Calculated properties

Compound	Symmetry	Case	Method	Remark	Substitution energy E_sub [eV]
La5Sn2O12	C2/m, #12	point defect Tl_Sn, on 1 of 4 sublattice sites	r2SCAN+SOC	doubtful: it includes the strain energy of another functional's geometry	5.3
La6SnP2Se3	P-1, #2	point defect Cl_Se (site 1 of 2), on 1 of 9 sublattice sites	DFT-HSE06	doubtful: it includes the strain energy of another functional's geometry	0.7
SrO6Cl2	Fdd2, #43	point defect Br_Cl, on 1 of 8 sublattice sites	MACE-MPA-0 (machine-learned potential)	-	0.3
Ti5MoCo4	P4/mmm, #123	point defect Hf_Ti (site 2 of 3), on 1 of 20 sublattice sites	DFT-HSE06	-	0.2
In4Ga4As5Sb3	Amm2, #38	point defect Ge_Sb (site 2 of 2), on 1 of 6 sublattice sites	DFT-HSE06	-	0.9
K4Zr5O12	P-3m1	Cs substituting for K (site 2 of 2), 1 in 8	DFT-r2SCAN	-	0.7
ZnFePO5	P-1, #2	point defect As_P, on 1 of 4 sublattice sites	DFT-r2SCAN	-	3.9
ScTiIrCo	F-43m, #216	point defect Hf_Ti, on 1 of 8 sublattice sites	DFT-PBEsol	-	-0.1
SnSb2Te4	R-3m	Mo substituting for Sn, 1 in 4	rVV10	doubtful	2.1
Cd6S4SeTe	P1, #1	point defect In_Cd (next to 2 S, 1 Se and 1 Te), on 1 of 12 sublattice sites	PET-OMat-S (machine-learned potential)	-	0.5
In3GaBi4	P-43m	Ge substituting for Ga, 1 in 4	DFT-HSE06	-	0.4
Au	Im-3m	Zr substituting for Au, 1 in 32	PET-MAD-S 1.6 (machine-learned potential)	-	-2.0
2H-InAs	-	point defect Hg_In, on 1 of 18 sublattice sites	MACE-MPA-0 (machine-learned potential)	-	0.7
ZrNiB4	Cmmm	Co substituting for Ni, 1 in 4	DFT-r2SCAN	-	-0.2
CaMgAsO4F	C2/c	Sb substituting for As, 1 in 4	DFT-r2SCAN	-	1.2
CsCdInP2	C2/m, #12	point defect S_P (3-fold site), on 1 of 12 sublattice sites	MACE-MPA-0 (machine-learned potential)	-	-1.0
L12 TiAl3	Pm-3m, #221	point defect Au_Al, on 1 of 24 sublattice sites	MS-PBEl	doubtful: it includes the strain energy of another functional's geometry	-1.4
Cs2Al2As2O9	P-1, #2	point defect Sn_As, on 1 of 8 sublattice sites	DFT-PBEsol	doubtful: two programs disagree under PBEsol	2.7
Hf4NiSi	I422, #97	point defect Au_Ni, on 1 of 4 sublattice sites	DFT-PBEsol	-	0.1
TaMoS2Se2	P3m1, #156	point defect P_Se (site 1 of 4), on 1 of 12 sublattice sites	DFT (LDA)	doubtful: it includes the strain energy of another functional's geometry	1.3
Cu7Sn	Fm-3m	Sb substituting for Sn, 1 in 4	DFT (LDA)	doubtful: it includes the strain energy of another functional's geometry	0.2
Cd6SSe2Te3	Pmm2, #25	point defect Cl_Se, on 1 of 4 sublattice sites	DFT-PBEsol	doubtful: it includes the strain energy of another functional's geometry	0.4
TiZrCN	P4mm, #99	point defect B_C (next to 5 Ti and 1 Zr), on 1 of 8 sublattice sites	WC	doubtful: it includes the strain energy of another functional's geometry	0.8
Sn3GeSe4	Pm	Bi substituting for Se (site 1 of 4), 1 in 16	rVV10	-	1.6